Calculations on a (110) film of CoTi (about 12 Å thick) with DFT (PBEsol) yield a work function of 4.17 eV.